Computed values

| Crystal | Case | Functional | Remark | Result |
|---|---|---|---|---|
| aqueous-phase attack of the HF2⁻ ion that cleaves the Si–N bond of SiF3-NHSiF3 (a cluster representing silicon nitride) | 3 added explicit waters, c(etchant) = 1 mol/L, along the associative path | ωB97M-V/SMD//B3LYP-D4 | this method missed its lab check; a structure keeps a stray imaginary mode | Gibbs free energy of the fourth intermediate (adduct) relative to the separated reactants at 25 °C -51.8 kJ/mol |
| the aqueous oxidation of the In-P bond of In(OH)2(H2O)-PH2 (a cluster model of InP) by H2O2 | 2 further explicit waters, etchant at 1 mol/L, multistep oxidation | ωB97M-V/C-PCM//B3LYP-D4 | this method missed its lab check; includes the metal's uptake of water; the metal may hold too few waters | Gibbs energy of the fourth intermediate relative to the separated reactants (with the bond whole and a new group other than water on the metal after the oxidant has split, 25 °C) -318.4 kJ/mol; Gibbs free energy change from the isolated reactants to the fifth transition state, which involves 2 hydrogen transfers, at 25 °C -300.4 kJ/mol; Gibbs energy of the fifth intermediate relative to the separated reactants (with the bond whole and a new group other than water on the metal after the oxidant has split, 25 °C) -326.2 kJ/mol; Gibbs energy of the sixth transition state relative to the separated reactants (In-P breaks and H transfer, 25 °C) -290.7 kJ/mol; ΔG(separated reactants → product complex) at 25 °C -437.2 kJ/mol |
| Si-N bond scission by aqueous HF in SiF3-N(SiH3)2 (a model cluster for Si3N4) | 6 added explicit waters, c(etchant) = 1 mol/L, along the associative path | ωB97M-V/SMD//B3LYP-D4 | this method missed its lab check | Gibbs free energy of the fourth intermediate (adduct) relative to the separated reactants at 25 °C -27.4 kJ/mol; ΔG(TS5, Si-N breaking) at 25 °C relative to separated reactants -14.4 kJ/mol; ΔG(separated reactants → product complex) at 25 °C -34.1 kJ/mol |
| the aqueous cleavage of the Si-N bond of Si(NHSiH3)2F-NHSiH3 (a cluster model of silicon nitride) by HF with H3PO4 | 3 further explicit waters, etchant at 1 mol/L, its parts already together, associative path | r2SCAN-D4/SMD//B3LYP-D4 | this method missed its lab check | Gibbs free energy of the fourth intermediate (adduct) relative to the separated reactants at 25 °C -5.8 kJ/mol; relative Gibbs energy of intermediate 5 (adduct, 25 °C, separated reactants = 0) -53.2 kJ/mol |